Computed values

According to rev-vdW-DF2, the band of the rock of CH3 bonded to Si (the 3rd highest in wavenumber of 3 such; one mode per cell) at the reacting site after the step SiMe3* → SiMe2* + Me* (earlier: SiMe3(NMe2) dissociates at its bond to NMe2) on bare Ir(111) surface (simulation cell of 1.0 nm²) (remark: not checked against measurements; the product may have lower forms) has an out-of-plane IR intensity per cell of 0.0 km/mol. At the r2SCAN+rVV10 level, the band of the Si-O stretch of OH bonded to Hf and Si (mixed with the torsion of OH bonded to Si; 2 modes per cell) at the reacting site before the step Hf-O-H* + GaMe3 → Hf-O-GaMe2* + CH4 (earlier: HfCl4 binds at O-H and loses Cl as HCl, then H2O replaces the grafted group's Cl with OH, releasing HCl (three times)) on hydroxylated α-cristobalite SiO2(101) (single silanols, 4.9 OH/nm²) (simulation cell of 1.6 nm²) (remark: not checked against measurements) shows an out-of-plane IR intensity per cell of 35 km/mol. According to r2SCAN+rVV10, the band of the Ga-O stretch of O bonded to Ga and W (one mode per cell) at the reacting site before the step O-WF5* + H2O → O-WF4(OH)* + HF (earlier: WF6 binds at O-H and loses F as HF) on amorphous InGaZnO4 with 6.9 OH per nm² (1.2 nm² cell) (remark: not checked against measurements; one small patch, and a learned potential made the glass; less sure, as it couples to atoms that were held) has an out-of-plane IR intensity per cell of 6.9 km/mol. According to rev-vdW-DF2, the band of the symmetric N-C stretch of CH3 bonded to N (mixed with the rock of CH3 bonded to N; one mode per cell) at the reacting site after the step Si-H* + Mo(NtBu)2(NMe2)2 → Si-Mo(NtBu)2(NMe2)* + HNMe2 on hydrogen-terminated silicon (100)-(2×1) with one hydrogen atom at each end of every dimer (simulation cell of 1.2 nm²) (remark: not checked against measurements; the product may have lower forms) has an out-of-plane IR intensity per cell of 3.5 km/mol. According to DFT (PBEsol), the band of the in-plane vibration of H bonded to three Rh (the higher in wavenumber of 2 such; one mode per cell) at the reacting site before the step OMe* + H* → MeOH (earlier: MeOH dissociates at a bond to H) on bare Rh(111) surface (simulation cell of 1.0 nm²) (remark: not checked against measurements) has an out-of-plane IR intensity per cell of 0.0 km/mol. According to DFT (PBEsol), the band of the Ga-N stretch of NH2 bonded to Ga and Hf (mixed with the Ga-N stretch of NH bonded to Ga and Hf; Hf-N stretch of NH bonded to Ga and Hf; one mode per cell) at the reacting site after the step N-H* + HfCl4 → N-HfCl3* + HCl on NH2/H-terminated GaN(10-10) (one NH2 on each surface Ga, one H on each surface N) (simulation cell of 1.0 nm²) (remark: not checked against measurements; the product may have lower forms; rough, from few k-points) has a sum of the two in-plane components of the infrared intensity per cell of 39 km/mol. According to DFT (PBEsol), the band of the rock of CH3 bonded to N (the higher in wavenumber of 2 such; 3 modes per cell) at the reacting site after the step N-H* + Hf(NMe2)4 → N-Hf(NMe2)3* + HNMe2 on β-Si3N4(0001) with 6.0 NH2 and 6.0 NH per nm² (1.5 nm² cell) (remark: not checked against measurements; the product may have lower forms; rough, from few k-points) has a sum of the two in-plane components of the infrared intensity per cell of 160 km/mol. At the rev-vdW-DF2 level, the band of the skeletal bend at B bonded to two F and Ru (mixed with the Ru-F stretch of F bonded to B and Ru; the higher in wavenumber of 2 such; one mode per cell) at the reacting site before the step F* + BF2* → BF3 (earlier: BF3 dissociates at its bond to F) on bare Ru(0001) surface (simulation cell of 1.0 nm²) (remark: not checked against measurements) shows an out-of-plane IR intensity per cell of 11 km/mol.